First-principles data

When LaIn2I5 (space group P21/m) is calculated with r²SCAN+rVV10, the formation energy from the elements is -1.10 eV/atom.